Calculated properties

r²SCAN+rVV10 predicts that P4/mmm TiAl(001)/Fd-3m Ti2C(100) has a work of interfacial separation of 3.54 J m-2, a shortest interfacial contact distance of 2.13 Å and a contact potential difference of 0.78 eV.
r²SCAN+rVV10 gives the interface between AgMg(110) and Mo5Si3(101) a work of separation (WoS) of 2.49 J m-2, a work of adhesion (capped at twice the metal surface energy) of 2.18 J m-2, a Young contact angle θY of 0 degrees and an interfacial distance of 1.90 Å.
r²SCAN+rVV10 predicts that I-4 ZnIn2Te4(100) on F-43m TiPtSn(100) has a work of interfacial separation of 1.18 J m-2, a shortest interfacial contact distance of 2.71 Å and a dipole-induced potential shift at the interface of 0.67 eV.
r²SCAN+rVV10 predicts that P63/mmc Nb2GaC(0001)/P-3m1 SrMg2As2(10-11) (remark: this method failed a lab check: work of separation) has a work of interfacial separation of 1.68 J m-2.